- ScInAu2O6 (space group P2/m): SevenNet-0 (machine-learned potential) Hill shear modulus 39.50 GPa, polycrystalline Young's modulus (Hill) 106.5 GPa, Poisson's ratio (Voigt–Reuss–Hill average) 0.348, longitudinal acoustic velocity (polycrystalline average) 4.610 km s⁻¹, v$_{t}$ (polycrystal) 2.228 km s⁻¹, Debye temperature from elastic constants 312.7 K
- BeNbOsGa (space group F-43m): PET-MAD-S 1.6+D3(BJ) (machine-learned potential) Hill shear modulus 68.70 GPa, polycrystalline Young's modulus (Hill) 185.2 GPa, C11 250.8 GPa, C12 179.0 GPa, C44 105.9 GPa, Poisson's ratio (Voigt–Reuss–Hill average) 0.348